formula	case	functional	atomic spin population of molybdenum
aqueous [MoOCl2(OH)2(H2O)]⁻	distorted octahedral, doublet	ωB97M-V/SMD//B3LYP-D4 with no outer waters	0.98